Simulation summary

Crystal & Symmetry & Theory & G [GPa] & Young's modulus (Y) [GPa] & Transverse contraction ratio & D_calc [g/cc] & Hydrostatic bulk modulus [GPa] & Elastic anisotropy index Aᵁ \\
\hline
Y2AsSe & I41/amd & r2SCAN & 53.8 & 132 & 0.23 & 5.67 & 82.3 & 0.84 \\
Sr2ScAg3Sn4 & P-4m2, No. 115 & r2SCAN & 23.4 & 61.6 & 0.32 & 6.46 & 56.4 & 0.27 \\